We ran r2SCAN+rVV10 on the reaction CH3* + H* → CH4(g) (recombinative desorption) at two neighbouring top atoms (Ga-CH3 and Ga-H) on H-passivated In₀.₂₅Ga₀.₇₅N(0001), except at the reaction site (H on three top atoms in four, 1.11 nm² cell) (remark: one random arrangement of the alloy) and found that its zero-point correction to the activation barrier is -0.08 eV and its zero-point energy correction to the reaction energy to the separated products is 0.00 eV.